Simulation summary

When YHF2 (P4/mmm) is calculated with PBE, the ΔE$_f$ is -2.9 eV per atom.

When SnGeSi$_2$O$_8$ (Imm2) (+0.5% uniaxial strain parallel to [010]) is calculated with r2SCAN, the electron band mass is 0.33 mₑ.